Simulation summary

## non-crystalline InGaZnO₄ with 6.9 surface OH per nm², reaction O-H* + O-AlCl2* → (O)2AlCl* + HCl (later ligand exchange; following O-H* + AlCl3 → O-AlCl2* + HCl; the grafted Al is bonded to one O and one OH of the surface), 1.16 nm² supercell
r²SCAN+rVV10 results
remark: may be largely strain; one patch of a glass that a learned potential made; other bonds change too
ZPE correction to the reaction energy, with separated products as the final state: -0.15 eV

## dissociation of adsorbed SiClOC(CH₃)(CHC(CH₃)(O)) into adsorbed SiOC(CH₃)(CHC(CH₃)(O)) and an adsorbed Cl atom on the Co/Si-terminated (100) surface of CoSi
rev-vdW-DF2 results
remark: not checked against measurements
ΔE_rxn (species adsorbed separately): 0.27 eV

## the gas-phase dissociation AuMe(PF3)⁺ → AuMe⁺ + PF3
ωB97M-V//ωB97X-D3(BJ) results
remark: not checked against measurements
dissociation energy D_0: 1.65 eV

## InAs [F4̄3m], Shockley partial with its Burgers vector at 90° to the dislocation line, Burgers vector 1/6⟨112⟩, line along ⟨110⟩, glide plane (111), core structure: glide set, with the double-period reconstruction, dipole array with cores 21 Å apart
r²SCAN results
remark: not checked against measurements
θ_min at the In core: 93 degrees
largest bond angle in the In core: 139 degrees
minimum relative change in atomic Voronoi volume at the In core, relative to bulk: -4.3 %
maximum change in atomic Voronoi volume relative to bulk at the In core: 7.2 %

## bare Ir(111) slab, C atom (in CH3; bonded to 3 H, and to 2 Ir of the surface) of reacted BMe3 (split into C2H6B (on Ir) and CH3 (on Ir)), 0.98 nm⁻² coverage
RPBE ΔSCF on r²SCAN+rVV10 geometries results
remark: its lab check passed, but had no case like this; other products may be lower
BE(C 1s) relative to the Fermi edge with single-line experimental calibration: 284.05 eV

## a 6-atom Sn cluster on α-cristobalite SiO2(101) with 4.9 single silanols per nm², lowest flat-lying form
r²SCAN+rVV10 results
remark: the flat form isn't level
r_min(Sn-Sn) within the cluster: 2.79 angstrom
d_min to surface O: 2.54 angstrom
Bader charge transfer from the cluster to the support (positive when the cluster loses electrons): 0.19 e
net spin magnetization of the cluster by Hirshfeld partitioning: 0.0 μ_B
adhesion energy relative to the free cluster frozen in its supported geometry (positive = bound): 0.99 eV

## W(110) (clean surface), reaction C6H6N* + H2 → aniline + H* at a full inhibitor layer of aniline (bound by aniline → C6H6N* + ½ H2; 2.0 per nm²), surface cell area 1.48 nm²
RPBE//r²SCAN+rVV10 results
remark: r2SCAN+rVV10 missed its lab check on layers' densities and losses; a barrierless path may exist; includes a rearrangement of the surface; the adsorbed molecule has a nearly broken bond; the saddle covers only part of the step
energy barrier with respect to the adsorbed state: 0.19 eV

## Si₄O₅N₂/Si(001), Si dangling bond (backed by three Si, a model of the Pb1 centre) near the interface, 1.0 Å into the Si from interface 2, total charge 0, reaction: Si-H + HF → Si-F + H2
r²SCAN + harmonic transition-state theory results
remark: one path at one site in one model; only H's modes are counted; no tunnelling; not checked against measurements
KIE (kH/kD) of the forward reaction at 125 °C: 3.2
KIE (kH/kD) of the forward reaction at 400 °C: 2.2
ratio of reverse rate constants for H and D, kr(H)/kr(D), at 125 °C: 2.2
ratio of reverse rate constants for H and D, kr(H)/kr(D), at 400 °C: 2.0

## C15 Os₂La, at the r2SCAN equilibrium geometry
HSE06 + Boltzmann transport with a constant mean free path results
remark: not checked against measurements
transverse orbital magnetoresistance Δρ/ρ at Bλ = 100 T nm (averaged over three axes): 1.3 %
transverse orbital magnetoresistance Δρ/ρ at Bλ = 1000 T nm (averaged over three axes): 28 %
orbital Δρ∥/ρ0 averaged over three axes at Bℓ = 100 T·nm: 0.71 %
orbital Δρ∥/ρ0 averaged over three axes at Bℓ = 1000 T·nm: 18 %

## hydrogen-passivated (2×1) reconstruction of the silicon (001) surface, outside the reaction site, reaction SiH3* + H* → SiH2* + H2(g) (elimination from an adsorbed fragment; the group's H leaves with the other site's H, and its Si atom bonds to that site) at neighbouring atoms of two dimers in one row (Ge-SiH3 and Ge-H), 2.36 nm² supercell
transition-state theory on RPBE//r²SCAN+rVV10 results
remark: not checked against measurements
log10 k (k in s⁻¹) at 400 °C: -2.1
log10 k (k in s⁻¹) at 600 °C: 1.8
log10 k (k in s⁻¹) at 800 °C: 4.3
log10 k (k in s⁻¹) at 1000 °C: 6.0

## two-atom system of uncharged Cl and Hf in free space, collision: head-on, energy: CM frame, electronic state: lowest found
scalar-relativistic Hartree-Fock results
remark: not checked against measurements
r_min at 300 eV: 0.823 angstrom
r_min at 1000 eV: 0.583 angstrom
r_min at 3000 eV: 0.4139 angstrom

## gas-phase reaction RuH2(CO)4 → Ru(CO)4 + H2
ωB97M-V//PBE0-D3(BJ) results
remark: not checked against measurements
molar enthalpy of reaction, Δ_rH_m, at 298 K: 118.8 kJ/mol
free energy change ΔG for the reaction at 298 K, 1 bar: 81 kJ/mol
free energy change ΔG for the reaction at 500 K, 1 bar: 56 kJ/mol
free energy change ΔG for the reaction at 700 K, 1 bar: 30 kJ/mol

## non-crystalline HfO₂ with 6.7 surface OH groups per square nanometer, reaction O-[C5H13O2Si]* + MoO2Cl2 → O-MoOCl2(O[C5H13O2Si])* at a full inhibitor layer of trimethoxy(propyl)silane (bound by Si(nPr)(OMe)3 + H* → SiC5H13O2* + CH4O; 2.5 per nm²), 1.19 nm² periodic slab, gas held at 10 Pa
transition-state theory on optB88-vdW//r²SCAN+rVV10 results
remark: not checked against measurements; an unconfirmed saddle; one patch of a glass that a learned potential made; with estimated vibrations
lg(k/s⁻¹) for the reaction starting from the adsorbed state, 400 °C: 3.1

## gas-phase dissociative ionization e⁻ + SH(OiPr) → SH⁺ + OiPr + 2 e⁻
r²SCAN-D4//ωB97X-D3(BJ) results
remark: not checked against measurements
thermodynamic threshold (T = 0 K): 12.76 eV

## one B-for-Si substitution 1.5 Å deep in CoSi₂(111) with Si termination
r²SCAN+rVV10 on rescaled rev-vdW-DF2 geometries results
remark: the same calculation in rev-vdW-DF2 missed its lab check on pure metals; the thin clean slab is slightly more stable with its upper planes slid; reference state: a whole plane shifted sideways, so it may depend on the slab's size
segregation energy relative to the equivalent site 6.1 Å below the surface (negative if this site is favored): -0.14 eV

## Mo(110) with one threefold-site O atom per two top-layer Mo atoms (2×1 periodicity), Cl atom (in Cl4Mo; bonded to Mo, and to 3 Mo of the surface) of reacted MoCl5 (split into Cl4Mo (on Mo and O) and Cl (on Mo)), 0.89 nm⁻² coverage
r²SCAN on r²SCAN+rVV10 geometries results
remark: other products may be lower
ground-state q_Bader(Cl): -0.59 e
Bader charge of Cl with the core hole (hole charge included): -0.05 e
screening electrons gained by the adsorbate with the core hole (Bader count, which overstates charge transfer): 0.61

## Ga_B–V_N complex in free-standing monolayer h-BN
HSE results
q at EF = E_VBM + Eg/2: 0.00 e
maximum stable charge state: 1 e
lower end of the range of stable charges: -1 e

## SiH₃SiH₂SiH₂* → SiH₃SiH₂* + SiH₂* step on the Si-terminated ZrSi₂(021) slab (bulk axes ordered c < a < b)
RPBE//rev-vdW-DF2 results
barrier height from the adsorbed reactant to the transition state: 0.61 eV

## β-Si₃N₄(0001) slab carrying 6.0 OH and 6.0 NH surface groups per nm², (1-ethyl-1,4-cyclohexadiene)(ethylbenzene)ruthenium adsorbed, surface cell area 1.50 nm²
transition-state theory on optB88-vdW//r²SCAN+rVV10 results
remark: not checked against measurements; the slab has a lower form
Arrhenius activation energy for molecular desorption (250 °C): 0.93 eV
lg(k_des/s⁻¹), molecular desorption, T = 150 °C: 7.3
lg(k_des/s⁻¹), molecular desorption, T = 250 °C: 9.4
lg(k_des/s⁻¹), molecular desorption, T = 350 °C: 10.8
lg(k_des/s⁻¹), molecular desorption, T = 450 °C: 11.8

## the gas-phase reaction GaCl2Br → GaCl2 + Br
a collision-limit estimate on PBE0-D3(BJ) results
remark: not checked against measurements
maximum possible log10 k∞ at 200 °C, k∞ in s⁻¹: -20.8
maximum possible log10 k∞ at 300 °C, k∞ in s⁻¹: -14.3
maximum possible log10 k∞ at 400 °C, k∞ in s⁻¹: -9.7

## Si dangling bond bonded to two C atoms and one N atom near the interface between nitrided SiO₂ and 4H-SiC(11-20), 0.6 Å into the 4H-SiC from interface 1, total charge 0, reaction: Si-H + H′2 → Si-H′ + HH′
HSE results
remark: one path at one site in one model; an end point may not be fully relaxed; this method missed its lab check
reverse reaction barrier: 1.80 eV

## Σ57 (227)[1-10] symmetric tilt grain boundary in fcc Cu
r²SCAN + Landauer transport results
remark: this method missed its lab check; a lower structure may exist
Sharvin-corrected specific resistance: 0.0958 fΩ m²
average reflection probability R: 9.80 %
area-normalized Landauer conductance: 1.023 ×10¹⁵ S/m²

## oxidative attack of aqueous HO₂⁻ on the Ga–As bond of the Ga(OH)₂(H₂O)–AsH₂ cluster model of GaAs, stepwise oxidation mechanism, 3 additional explicit waters, etchant concentration 1 mol/L
LC-ωPBE-D3(BJ)/SMD//B3LYP-D4 results
remark: this method missed its lab check; the change with temperature is unreliable; leaves out a competing branch in which the oxidant splits; B3LYP-D4 and ωB97M-V disagree, so the saddle may be misplaced; the metal has fewer neighbors than in many solids, so may react far more easily than its film; the metal may hold too few waters; ωB97M-V's barriers on metals are below measured ones
lg(k/s⁻¹) per bond from Eyring theory at 80 °C and c(etchant) = 1 mol/L: -4.2

## ionizing electron–RuBr(CO)₄ collision producing RuBr(CO)₃ + CO⁺ + 2e in the gas phase
PBE0-D3(BJ)//ωB97X-D3(BJ) results
remark: not checked against measurements
thermodynamic threshold (T = 0 K): 15.16 eV

## cubic Y₂O₃ [Ia3̄], interstitial H (Hᵢ), charge -1, C3 symmetry, local vibrational mode: the highest of 2, 2-fold degenerate
PBEsol at r²SCAN's lattice results
ω_harm: 1086 1/cm

## substitutional La on the Hf site in the W(001)/orthorhombic Hf₀.₅Zr₀.₅O₂/W(001) stack, interface 1, 2.4 Å from the electrode's outermost plane, site with 6 O neighbours, 7.5×10¹³ per cm²
GGA-PBEsol results
remark: one site in one model; includes another atom's leaving its site
number of electrons transferred from the defect to the electrode (Bader): -0.07
Bader charge on La: 1.83 e

## gaseous InMe(PH3), name: methyl(phosphine)indium
ωB97M-V//ωB97X-D3(BJ) results
cation relaxation energy (E_relaxed − E_neutral geometry): -0.34 eV

## single Bi atom on freestanding 1T-ZrS₂ monolayer with one S vacancy in the top S layer
rev-vdW-DF2 on r²SCAN+rVV10 geometries results
remark: the same calculation in r2SCAN+rVV10 missed its lab check; may not be converged
adsorption energy at the most stable site, relative to the isolated atom (positive = bound): 2.63 eV
relative energy of the permeation transition state (reference: isolated atom): 0.84 eV
ΔE_min (ref. adatom on pristine sheet): -1.60 eV
energy at the through-sheet saddle point with respect to an adatom on the defect-free sheet: 1.86 eV

## rutile-type TiO₂–ZrO₂ superlattice with (101) interfaces, 1 then 1 cation planes per repeat, zero-stress cell, Pc (No. 7), axes as in ideal rutile
r²SCAN+rVV10 results
remark: not checked against measurements
lattice parameter a: 4.702 angstrom
unit-cell dimension b: 4.746 angstrom
cell parameter along the c axis: 3.117 angstrom
Vf.u.: 34.77 Å³
maximum deviation of the cell angles from 90°: 0.4 degrees

## amorphous SiOCN containing 11 atomic percent hydrogen (modeled as Si₄₀O₄₀N₁₈C₁₀H₁₄), reaction Si-N + HCl → Si-Cl + H-N of one molecule with one Si-N bond, at one 1.81 Å bond picked as typical, with the attacked Si bonded to 2 O and 2 N, and the leaving N to 3 Si at angles of 106° and 127° to the bond, in the product
r²SCAN+rVV10 results
remark: the glass is a bond-switching model
separation between the Si under attack and the departing N: 2.86 angstrom
Si(attacked)–Cl(molecule) distance: 2.11 angstrom
Cl(molecule)–H(transferred) distance: 1.97 angstrom
N···H distance (leaving atom to transferred atom): 1.03 angstrom

## (La_Hf, V_O) defect pair at the 180° domain wall parallel to (010) in the polar orthorhombic Pca2₁ phase of Hf₀.₅Zr₀.₅O₂, for a complex in the +1 charge state at (0, 0, 0) and (-0.25, -0.25, -0.25) of the nonpolar parent cell, one per 53 Å² of wall, 3-fold oxygen site, cation layers alternating along c, tetragonal distortion inverted, polar layers in registry, Pbca-like wall advancing as O moves through the cation plane
r²SCAN+rVV10 results
remark: not checked against measurements
energy barrier for moving the defect-free domain wall over the same wall area: 0.743 eV

## InF₃ (011̄2), reaction In* + 3 F* + 2 SiI4(g) → In vacancy + InFI2(g) + 2 SiFI3(g) at a top In atom (originally bonded to 6 F), 1.17 nm² supercell
r²SCAN+rVV10 results
remark: this method missed its lab check on which materials etch
total reaction energy per atom removed: 1.93 eV